Calculated properties

Crystal; Space group; Case; Functional; Remark; Result
Pb7SSe2Te4; #1; neutral missing lead atom (site 1 of 7), supercell size: 28 atoms, reference: pure elements; PBEsol; -; defect formation energy 1.94 eV
RuCoNiAl; I-4m2; -; PBEsol; -; "average DOS within approximately ±0.4 eV of the Fermi level 1.175 states/eV per atom; spin polarisation near the Fermi level -24.80 %; largest local magnetic moment (spin contribution) 1.293 Bohr magnetons"
Hf4PtAu7Al4; #44; near configuration; r2SCAN; -; closest separation of the Pt atom pair 3.742 Å
ordered RhNiAs0.5P0.5; #99; -; PBEsol; -; bulk modulus B 232 GPa
Sr2CdTeO6; #12; (010) facet, 11.5 Å thick film; r²SCAN+D4; -; conduction band minimum below the vacuum level 4.37 eV
WMn2; #227; iron atom occupying a manganese lattice site, 1 in every 16 substituted; PBEsol; -; average DOS within approximately ±0.4 eV of the Fermi level 1.252 states/eV per atom
NiCr2TiO6; #146; bismuth atom occupying a titanium lattice site, 1 in every 4 substituted; PBEsol; -; energy of substitution 6.81 eV
CuSO4; -; neutral missing oxygen atom (2-fold site) in a sheet, 24-atom simulation cell; PBEsol; doubtful; total spin moment ms of the cell 4 Bohr magnetons
NbAs2; #12; chromium atom occupying a niobium lattice site, 10% Cr doping; r2SCAN; -; "a-axis lattice constant 9.336 Å; lattice parameter b 3.408 Å; c 7.817 Å; average distance from the dopant site to its 11 nearest neighbors 2.833 Å; volume change per atom -0.940 %"
CdBiSb; #1; -; r2SCAN; -; "a-axis lattice constant 4.353 Å; lattice parameter b 6.533 Å; c 6.819 Å"
Sr5Ge2Si; #140; gallium atom occupying a silicon lattice site, 1 in every 4 substituted; TASK; -; average DOS within approximately ±0.4 eV of the Fermi level 0.462 states/eV per atom
TiAl5; #65; (010) facet, 12.5 Å thick film; HSE06; -; theoretical Eg 0.00 eV
ordered Hf0.25Zr0.5Ti0.25N; #187; (11-20) facet, 4.6 Å thick film; PBEsol; -; average DOS within approximately ±0.2 eV of the Fermi level 0.663 states/eV per atom
Ti4Nb2Ni9; Cm; -; r2SCAN; -; theoretical Eg 0.00 eV
ordered Zr0.5Ti0.5NbN2; #156; (11-20) facet, 7.5 Å thick film; r2SCAN; -; average DOS within approximately ±0.2 eV of the Fermi level 0.525 states/eV per atom
WSn3S5Se3; #8; neutral interstitial tungsten, supercell size: 24 atoms, reference: pure elements; r2SCAN; -; defect formation energy -0.28 eV